DFT results

chalcopyrite cadmium tin phosphide by PBE (remark: doubtful: the gap is so narrow that the bands may be inverted) -> hole effective mass (harmonic mean over directions) 0.067 mₑ
SnSi2C3 [Imm2] by rSCAN -> hole effective mass (harmonic mean over directions) 0.574 mₑ
AgCuLiTeS3I [P1] by PBE -> hole effective mass (harmonic mean over directions) 0.674 mₑ, isotropic shear modulus μ (Hill approximation) 9.70 GPa, Hill-averaged Young's modulus 26.37 GPa, largest normal-mode wavenumber at the simulation cell's Brillouin-zone center 325.1 cm^-1, alloy formation enthalpy from the Cm parent compounds Li2CuTeS3I and CuAg2TeS3I 0.221 meV atom⁻¹
PtS2 [P-3m1], sheet, 2 layers by optB88-vdW -> hole effective mass (harmonic mean over directions) 0.500 mₑ
Cd3ZnAs8 [C222] by PBEsol (remark: doubtful: the gap is so narrow that the bands may be inverted) -> hole effective mass (harmonic mean over directions) 0.177 mₑ
Hf2N2ClBr [R3m] by PBE+D3(BJ) -> hole effective mass (harmonic mean over directions) 1.103 mₑ, isotropic shear modulus μ (Hill approximation) 25.60 GPa, Hill-averaged Young's modulus 66.64 GPa, elastic stiffness coefficient c11 182.9 GPa, elastic stiffness coefficient c12 86.04 GPa
Na4SeSO8 [F222] by r2SCAN (remark: doubtful) -> hole effective mass (harmonic mean over directions) 5.098 mₑ
cadmium chloride (CdCl2) [P-4m2], 2D form, 5-layer slab by r²SCAN+D3(BJ) -> hole effective mass (harmonic mean over directions) 1.183 mₑ
Sn3Ge5S3Se5 [Pm] by rev-vdW-DF2 -> hole effective mass (harmonic mean over directions) 0.367 mₑ
AlSc4N5 [C2/m] by r2SCAN -> hole effective mass (harmonic mean over directions) 0.404 mₑ
2H-MoTe2 [P63/mmc], sheet, 3 layers by LDA (remark: doubtful) -> hole effective mass (harmonic mean over directions) 1.932 mₑ
tetragonal strontium titanate by r2SCAN (remark: doubtful) -> hole effective mass (harmonic mean over directions) 1.422 mₑ
Rb2Mg2Br3I3 [P-6m2] by PBEsol -> hole effective mass (harmonic mean over directions) 0.931 mₑ, elastic stiffness coefficient c11 23.68 GPa, elastic stiffness coefficient c12 9.00 GPa, elastic stiffness coefficient c13 4.57 GPa, elastic stiffness coefficient c33 33.49 GPa, elastic stiffness coefficient c44 -2.92 GPa
Janus SnSSe by PBE+D3 -> hole effective mass (harmonic mean over directions) 0.659 mₑ
Ga6AsN5 [P31m] by PBE -> hole effective mass (harmonic mean over directions) 0.341 mₑ
Cd2BeSSe2 [Imm2] by PBEsol (remark: doubtful) -> hole effective mass (harmonic mean over directions) 0.281 mₑ
Pb2Ge6S3Se5, 2D form by LDA -> hole effective mass (harmonic mean over directions) 0.229 mₑ
GaB3P4 [P-43m] by LDA -> hole effective mass (harmonic mean over directions) 0.247 mₑ
ScLuLa2O6 [Pm] by r2SCAN (remark: doubtful) -> hole effective mass (harmonic mean over directions) 2.746 mₑ
orthorhombic tin selenide [Pnma], 2D form, number of layers: 1 by rev-vdW-DF2 -> hole effective mass (harmonic mean over directions) 0.125 mₑ
Bi3SbSeTe5 [Cm] by r²SCAN+D3(BJ) -> hole effective mass (harmonic mean over directions) 0.077 mₑ
Al2Ga3As2P3 [Cm] by LDA -> hole effective mass (harmonic mean over directions) 0.221 mₑ, alloy formation enthalpy from the Cm parent compounds Ga3Al2P5 and Ga3Al2As5 9.997 meV atom⁻¹
lead oxalate (PbC2O4) [P-1] by rev-vdW-DF2 -> hole effective mass (harmonic mean over directions) 1.473 mₑ
potassium germanium iodide (KGeI3) [R3m] by rSCAN -> hole effective mass (harmonic mean over directions) 0.225 mₑ